Simulation summary

monoclinic hafnium(IV) oxide in P2_1/c, monoclinic, Hf-site Nb adjacent to Hf-site Mg, charge 0, spin 1/2, about C1 symmetry by r²SCAN on HSE06 geometries (remark: this charge is never the stable one) → total spin population on the Hf atoms -0.03 electrons, total spin population on the Mg atoms 0.00 electrons, total spin population on the Nb atoms 0.00 electrons, total spin population on the O atoms 1.04 electrons
reaction Si3H8* → SiH3SiH2* + SiH3* on Ni-terminated δ-Ni2Si(100) (axes b < a < c) precovered with 2.9 PF3 per nm², 1.05 nm² cell by harmonic transition-state theory on rev-vdW-DF2 (remark: this method missed its lab check on clean surfaces' barriers; the layer rearranges into a higher form than its reference, and a lower one may exist; an adsorbate has partly split; it may split as it lands; the barrier may be too low, as DFT didn't follow the whole path) → log10 of the forward rate constant in s⁻¹ at 200 °C 9.1, log10 of the forward rate constant in s⁻¹ at 300 °C 9.7, log10 of the forward rate constant in s⁻¹ at 400 °C 10.1
amorphous 1:4:1 indium-gallium-zinc oxide, Zn atom (neighbours O at 1.93, 1.98 and 2.00 Å; H at 1.70 Å; nearest metal Ga at 2.98 Å; 1.7 Å from the defect) at an O vacancy holding one H (charge -1; as H on metal; the missing O was bonded to 2 Ga and 1 Zn; nearest metals Ga at 1.3 Å, Ga at 1.7 Å, Zn at 2.1 Å, Ga at 3.0 Å and Ga at 3.5 Å) by HSE06 on r²SCAN geometries (remark: such values missed their lab check; a learned potential made the glass; metals trap two of the electrons, and in HSE06 such forms are almost never as stable as charge +1) → C_Q(⁶⁷Zn) -14.3 MHz, quadrupole asymmetry parameter η 0.67
the reaction AlF2I* → AlF2* + I* on Al-terminated NiAl(100) by rev-vdW-DF2 (remark: this method missed its lab check) → transition-state energy relative to the adsorbed reactant 0.14 eV, transition-state energy referenced to the vapor-phase reactant -2.77 eV